A neutral vacant manganese site (Va(Mn)) in Mn2Cr3AlSe8 (space group R-3m) (supercell size: 28 atoms) was studied in PBEsol+DMFT, where its largest lasting magnetic moment of any d shell in the paramagnetic regime equals 4.698 Bohr magnetons and its max. instantaneous d moment equals 4.734 Bohr magnetons.
A substitutional nitrogen impurity at the sulfur site (N(S)) in TiNb3S6 (space group P6322) (sublattice concentration 1/24) was studied in r²SCAN, where its lattice parameter a equals 5.773 Å, its lattice constant c equals 12.40 Å and its average distance from the dopant site to its 4 nearest neighbors equals 2.119 Å.
Within optPBE-vdW, the ScHfRhZn(110) surface (space group P4mm) (6.9-Å-thick slab) is found to have a density of states N(E) averaged over approximately E_F ± 0.2 eV of 0.887 states/eV per atom.
Within PET-OMat-S (machine-learned potential), ScAsS (space group P4/nmm) is found to have an E_f of -1.34 eV per atom.
Within HSE06, a neutral gold-on-zinc antisite defect (Au(Zn)) in Sr2Au3ZnGa4 (space group P-4m2) (supercell size: 40 atoms, reference: pure elements) (remark: doubtful: it includes the strain energy of another functional's geometry) is found to have a formation enthalpy of -0.50 eV.
CsRb3Au4O4 (space group Imm2) was studied in r²SCAN (remark: doubtful), where its direction-averaged hole mass m_h (harmonic mean) equals 5.032 m₀.
The (010) surface of Y2Ni2Sn (space group Immm) (11.1 Å film) was studied in HSE12, where its density of states N(E) averaged over approximately E_F ± 0.2 eV equals 0.422 states/eV per atom.
A substitutional tantalum impurity at the scandium site (Ta(Sc)) (next to 3 Al, 4 Cu, 1 Ir and 6 Sc) in Sc4IrCu2Al (space group R-3m) (sublattice concentration 1/16) was studied in PBEsol, where its density of states N(E) averaged over approximately E_F ± 0.4 eV equals 0.615 states/eV per atom.
Within r²SCAN+rVV10, a two-dimensional (2D) nanosheet of MoO2Cl2 (space group Cc) (number of layers: 2) is found to have an ionisation energy of 8.36 eV.
Within PBEsol, a substitutional tantalum impurity at the hafnium site (Ta(Hf)) in Hf2GaN (space group R-3m) (sublattice concentration 1/14) is found to have a substitution energy of 1.05 eV.
Zn2VO4 (space group C2/m) was studied in PET-OMat-S (machine-learned potential), where its lowest q = 0 optical phonon frequency ν_opt (minus sign if imaginary) equals 78.83 cm⁻¹.
Within WC, the SrZnSn2(010) surface (space group P21/m) (6.8-Å-thick slab) is found to have an electron work function of 3.81 eV.
The (001) surface of PbTe2 (space group Pa-3) (11.4 Å film) was studied in HSE06 (remark: doubtful: it includes the strain energy of another functional's geometry), where its E_surf equals 0.15 J m⁻².
Within HSE06, Ti3MoCo2 (space group P4/mmm) is found to have a V/N of 13.8 Å3/atom.
the U2Co2Al(100) surface (space group P4/mbm) (3.5-Å-thick slab) was studied in r²SCAN (remark: doubtful), where its theoretical bandgap energy equals 0.00 eV.
A neutral vacant indium site (Va(In)) (site 3 of 3) in In7AlP8 (space group Fmm2) (supercell size: 32 atoms) was studied in r²SCAN+D4, where its theoretical largest E_g near the Fermi energy equals 1.269 eV and its theoretical HOMO-LUMO gap equals 0.000 eV.
A substitutional scandium impurity at the zinc site (Sc(Zn)) in ZnTe (sublattice concentration 1/16) was studied in MACE-MPA-0 (machine-learned potential), where its substitution energy equals -0.70 eV.
N substituting for O (site 1 of 3) in CaSeO4 (space group Cmce) (1 in 16) was studied in r²SCAN, where its total magnetization of the cell equals 1 Bohr magnetons and its maximum local spin moment equals 0.629 Bohr magnetons.
Within PBEsol, CaSnZn2O4 (space group Pmm2) is found to have an E_f of -1.70 eV per atom.
Within HISS, the PdPt3Ge2(110) surface (space group Pmc21) (9.9-Å-thick slab) is found to have an electron work function of 4.92 eV.
Within r²SCAN, S-site Re (site 1 of 3) in monoclinic vanadium sulfide (V5S8) (space group C2/m, monoclinic) (1 in 16) (remark: doubtful) is found to have a substitution energy of 3.90 eV.
Within PBEsol, Ba2ZnIn (space group Fm-3m) is found to have a density of states N(E) averaged over approximately E_F ± 0.2 eV of 0.711 states/eV per atom and a ⟨v_F⟩ of 5.066 10⁵ m/s.
Within r²SCAN, Ni substituting for Al in HfFePdAl (space group I-4m2) (1 in 8) is found to have a density of states N(E) averaged over approximately E_F ± 0.4 eV of 0.661 states/eV per atom, a total magnetization of the cell of 0.001 Bohr magnetons and a maximum local spin moment of 2.261 Bohr magnetons.
Within PBEsol, a substitutional tellurium impurity at the phosphorus site (Te(P)) (site 5 of 5) in InGa2B2P5 (space group R3m) (sublattice concentration 1/15) is found to have a theoretical HOMO-LUMO gap of 0.000 eV.
Within WC, Na3BaSr2AsSb2 (space group Amm2) is found to have a direction-averaged hole mass m_h (harmonic mean) of 0.227 m₀.
Within HSE06, a substitutional antimony impurity at the copper site (Sb(Cu)) in delafossite CuAlO2 (space group R-3m) (sublattice concentration 1/13) is found to have a substitution energy of 1.77 eV.
CsVMo2O8 (space group P-3m1) was studied in PBEsol, where its maximum local spin moment equals 1.323 Bohr magnetons.
The neutral strontium self-interstitial (Sr(i)) in SrAlNbO5 (space group C2/c) (supercell size: 32 atoms, reference: pure elements) was studied in HSE06, where its formation enthalpy equals 1.47 eV.
Ba5Au2O8 (space group I4/mmm) was studied in PBEsol, where its V/N equals 17.2 Å3/atom.
Within r²SCAN+rVV10, Ca2MgS3 (space group P-3m1) is found to have a direction-averaged hole mass m_h (harmonic mean) of 0.550 m₀.
Within HSE03, the MgCd4O5(100) surface (space group I-4) (3.9-Å-thick slab) is found to have a conduction band minimum below the vacuum level of 4.65 eV.
A neutral interstitial nitrogen atom (N(i)) in RhPt4Al5 (space group P4/m) (supercell size: 30 atoms, reference: pure elements) was studied in HSE06 (remark: doubtful: it includes the strain energy of another functional's geometry), where its formation enthalpy equals 1.25 eV.